Rb3TbSc2Se6 (space group C2/m); r2SCAN+rVV10; rubidium 4p occupation number per atom 6.0; Rb 4p-band center vs. VBM (occupied states) -10.82 eV; terbium 5d occupation number per atom 1.8; scandium 3d occupation number per atom 1.6; selenium 4p occupation number per atom 4.9; Se 4p-band center vs. VBM (occupied states) -1.78 eV
Ca2In3PaTe6 (space group C2/m); r2SCAN+rVV10; tellurium 5s occupation number per atom 1.7; Te 5s-band center vs. VBM (occupied states) -11.01 eV; tellurium 5p occupation number per atom 4.6; Te 5p-band center vs. VBM (occupied states) -2.55 eV